At the r²SCAN+U+rVV10 level, MnO₄V (Cmcm) shows a rigidity modulus of 41 GPa and a Young's modulus E of 110 GPa.

At the r²SCAN+U level, Ca₂GeO₆V (P2₁/c) shows a rigidity modulus of 109 GPa and a Young's modulus E of 275 GPa.

At the DFT-r2SCAN level, Cu₂Er₂Pb (P4/mbm) shows a rigidity modulus of 42 GPa and a Young's modulus E of 107 GPa.

According to DFT-r2SCAN, AgAlCd₂S₄ (Pmn2₁) has a rigidity modulus of 19 GPa and a Young's modulus E of 51 GPa.

At the DFT-r2SCAN level, Ca3La2Sb3O14 (C2/m) shows a rigidity modulus of 79 GPa and a Young's modulus E of 199 GPa.

According to DFT-r2SCAN, As₂ScTi₂Zr (I4mm) has a rigidity modulus of 79 GPa and a Young's modulus E of 197 GPa.

At the DFT-r2SCAN level, BrCo₂La₂ (P-6m2) shows a rigidity modulus of 21 GPa and a Young's modulus E of 55 GPa.

According to r²SCAN+D4, Te₂Zr₃ (I4/mmm) has a rigidity modulus of 34 GPa and a Young's modulus E of 82 GPa.

At the DFT-r2SCAN level, CuHfSn (P6₃mc) shows a rigidity modulus of 66 GPa and a Young's modulus E of 167 GPa.

At the r²SCAN+rVV10 level, mullite-type Al₄Bi₂O₉ shows a rigidity modulus of 80 GPa and a Young's modulus E of 198 GPa.

According to DFT-r2SCAN, AgCaSb (Pnma) has a rigidity modulus of 28 GPa and a Young's modulus E of 72 GPa.

At the DFT-r2SCAN level, Na2ZnIn3 (Cm) shows a rigidity modulus of 14 GPa and a Young's modulus E of 36 GPa.